Computed values

crystal & symmetry & method & result \\
\hline
MgB & Fmmm & r²SCAN & reflectance at a wavelength of 450 nm 66 %; reflectance at a wavelength of 550 nm 65 %; reflectance at a wavelength of 633 nm 68 %; reflectance at a wavelength of 650 nm 69 % \\
hexagonal ZrCaB$_4$ & P6/mmm, no. 191 & r²SCAN & width of the energy range where the principal components of Re ε differ in sign 0.00 eV; mean ε2 over 800–2500 nm (interband only, no Drude term) 9.4 \\
monoclinic NiHf$_2$Ge & P2$_1$/m, no. 11 & r²SCAN & number of electrons in occupied 5d states per Hf atom 3.0; normalized first moment of the occupied Hf 5d projected density of states about E$_F$ -2.15 eV; number of electrons in occupied 3d states per Ni atom 8.7; normalized first moment of the occupied Ni 3d projected density of states about E$_F$ -2.44 eV; number of electrons in occupied 4s states per Ge atom 1.3; normalized first moment of the occupied Ge 4s projected density of states about E$_F$ -9.24 eV \\
Ir2ZrIn & I4/mmm & r²SCAN & bulk modulus 211 GPa \\